Calculations on a Ga atom (bonded to 4 O; 3.93 Å from the defect) at an O vacancy (charge +2; the missing O was bonded to 1 In, 1 Ga and 1 Zn; nearest metals Zn at 2.4 Å, In at 2.5 Å, Ga at 2.7 Å, Zn at 3.0 Å and In at 3.2 Å) in amorphous InGaZnO4 of low density (5.53 g/cm³) with HSE06 on r2SCAN geometries (remark: such values missed their lab check; a learned potential made the glass) yield a quadrupole coupling C_Q of ⁷¹Ga of 18.7 MHz.